formula  symmetry  method  result
monoclinic MoThTe2O9  C2/c  hybrid DFT (HSE06)  computed energy band gap 4.38 eV
TlTbF6  Amm2  optB86b-vdW  volume 12.2 Å3/atom